Simulation summary

HSE06-D3(BJ)//r²SCAN+rVV10 gives the reaction Ru(chd)(CO)3 → Ru(chd)(CO)2* + CO (neutral ligand's displacement; chd = 1,3-cyclohexadiene) on hydroxylated α-cristobalite SiO2(101) with 4.9 single silanols per nm² (1.63 nm² supercell) (remark: not checked against measurements) an adsorption energy prior to reaction, negative for binding of -0.71 eV, an E_rxn (separated products vs. separated reactants) of 0.84 eV, an E_rxn at the most stable site found (separated products vs. separated reactants) of 0.67 eV, a reaction energy ΔE, separated reactants → adsorbed products (before desorption) of 0.64 eV and an energy needed to release the adsorbed product into the gas phase of 0.20 eV.
r²SCAN+rVV10 gives the reaction SiH3Cl(g) → SiH3* + Cl* (dissociative adsorption) at the two atoms of one dimer (bare Ge and bare Ge) on otherwise H-covered Ge(001)-2×1 (2.56 nm² cell) (remark: not checked against measurements) an adsorption energy prior to reaction, negative for binding of -0.39 eV and a reaction energy ΔE, separated reactants → product of -1.62 eV.
ωB97M-V//r²SCAN+rVV10 predicts that the reaction SiCl4(g) → SiCl3* + Cl* (dissociative adsorption) at two neighbouring atoms of a step's edge (bare C and bare C) on H-covered 4H-SiC(0001) with bilayer steps, apart from the reacting sites (2.62 nm² supercell) (remark: not checked against measurements) has an adsorption energy prior to reaction, negative for binding of -0.45 eV and a reaction energy ΔE, separated reactants → product of -1.70 eV.
rev-vdW-DF2//r²SCAN+rVV10 predicts that the etch step (*Si)SiF3 + H2O2(g) → *Si(OH) + SiF3(OH)(g) (H2O2 breaking the last Si-Si back bond; once the site has reacted with 2 HF) on Si(111) whose top-layer Si atoms each carry one H (1.15 nm² supercell) (remark: not checked against measurements) has a pre-reaction adsorption energy, negative for a bound state of -0.26 eV, a reaction energy at infinite separation of both reactants and products of -4.93 eV, a reaction energy before product desorption, relative to the separated reactants of -5.32 eV and an energy of the desorbed gaseous product relative to its adsorbed state of 0.39 eV.
HSE06-D3(BJ)//r²SCAN+rVV10 gives the etch step CH3Cl(g) → CH3 (on 1 Al and 1 N) + Cl (on 1 Al) (CH3Cl breaking its C-Cl bond) on bare AlN(10-10) (0.93 nm² cell) (remark: not checked against measurements) a pre-reaction adsorption energy (negative = favorable) of -1.03 eV and a ΔE (separated reactants → product) of -2.86 eV.
HSE06-D3(BJ)//r²SCAN+rVV10 predicts that the reaction Mo(CO)6 → Mo(CO)5* + CO (neutral ligand's displacement) on β-Si3N4(0001) with 6.0 surface NH2 and 6.0 surface NH species per square nanometre (1.50 nm² supercell) (remark: not checked against measurements) has an adsorption energy prior to reaction, negative for binding of -0.48 eV, an E_rxn (separated products vs. separated reactants) of 0.16 eV, an E_rxn at the most stable site found (separated products vs. separated reactants) of -0.08 eV, a reaction energy ΔE, separated reactants → adsorbed products (before desorption) of 0.02 eV and an energy needed to release the adsorbed product into the gas phase of 0.14 eV.
r²SCAN+rVV10 predicts that the ligand transfer F* + HCl → Cl* + HF, which hands Cl to a top Li atom (originally bonded to 5 F) on LiF surface with (100) orientation (1.18 nm² supercell) (remark: not checked against measurements) has a pre-reaction adsorption energy, negative for a bound state of -0.33 eV, a reaction energy at infinite separation of both reactants and products of 0.29 eV, a reaction energy before product desorption, relative to the separated reactants of -0.13 eV and an energy of the desorbed gaseous product relative to its adsorbed state of 0.43 eV.
HSE06-D3(BJ)//r²SCAN+rVV10 gives the reaction SnH4(g) + H* → SnH3* + H2(g) (exchange with a surface group; the two bonds swap partners) at a surface Ge atom next to Si on H-covered Si(001)-2×1 (2.36 nm² cell) (remark: not checked against measurements) an adsorption energy prior to reaction, negative for binding of -0.36 eV, an E_rxn (separated products vs. separated reactants) of -0.78 eV, a reaction energy ΔE, separated reactants → adsorbed products (before desorption) of -0.84 eV and an energy needed to release the adsorbed product into the gas phase of 0.07 eV.
RPBE//r²SCAN+rVV10 predicts that the ligand transfer F* + AlCl(CH3)2 → CH3* + AlFCl(CH3), which hands CH3 to a top Ga atom (originally bonded to 3 F and 2 O) on fluorinated β-Ga2O3(010), θ(F) = 11.6 nm⁻² (1.37 nm² supercell) (remark: not checked against measurements; the surface is metastable, as it has a lower form) has a pre-reaction adsorption energy, negative for a bound state of -0.74 eV, a reaction energy at infinite separation of both reactants and products of -1.32 eV, a reaction energy before product desorption, relative to the separated reactants of -0.91 eV and an energy of the desorbed gaseous product relative to its adsorbed state of -0.41 eV.
RPBE//r²SCAN+rVV10 gives the etch step CF3I(g) → CF3 (on 1 Hf and 1 O) + I (on 2 Hf) (CF3I breaking its C-I bond) on pristine monoclinic HfO2(-111) (1.31 nm² supercell) (remark: not checked against measurements) a pre-reaction adsorption energy, negative for a bound state of 0.32 eV and a ΔE_rxn (separated reactants → product) of -1.29 eV.
HSE06-D3(BJ)//r²SCAN+rVV10 predicts that the reaction H(g) + H* → H2(g) (abstraction by a radical) at a surface Si atom on H-terminated Si(001)-(2×1) with one subsurface P atom directly below the reaction site (2.36 nm² supercell) (remark: not checked against measurements; its electronic state is in doubt) has an adsorption energy prior to reaction, negative for binding of -0.02 eV, an E_rxn (separated products vs. separated reactants) of -2.16 eV and a reaction energy ΔE, separated reactants → adsorbed products (before desorption) of -2.24 eV.
ωB97M-V//r²SCAN+rVV10 gives the ligand transfer F* + SiCl2(CH3)2 → Cl* + SiFCl(CH3)2, which hands Cl to a top In atom (originally bonded to 3 O and 3 F) on fluorinated bixbyite In2O3(111) with 3.4 F/nm² (1.78 nm² supercell) (remark: not checked against measurements) a pre-reaction adsorption energy, negative for a bound state of -0.50 eV, a reaction energy at infinite separation of both reactants and products of -0.88 eV, a reaction energy before product desorption, relative to the separated reactants of -1.38 eV and an energy of the desorbed gaseous product relative to its adsorbed state of 0.50 eV.